compound  space group  theory  volume [Å³/atom]
BaRuO5  R-3c, rhombohedral  r²SCAN  16.6
SrYOsO6  P-31c, trigonal  r²SCAN  15.1
TiCu8  I4/mmm, tetragonal  r²SCAN  12.0
Tl2CrPu3O12  C2/m, monoclinic  r2SCAN+U  15.5
Ca3Al5  P63/mmc, hexagonal  r²SCAN  23.4
Li3PuSe3  R-3  r²SCAN  23.1
YZr5  P-62m  r²SCAN  24.7
LiGaCr4Se8  F-43m  r²SCAN  21.1
Na3CuFe3O8  R-3m, rhombohedral  r2SCAN+U  11.0
TlMnIO6  P312, trigonal  r²SCAN  15.4
Mn2PaSe6  C2/m, monoclinic  r2SCAN+rVV10  24.4
Tl2FeCl3F  Immm  r2SCAN+U+rVV10  23.7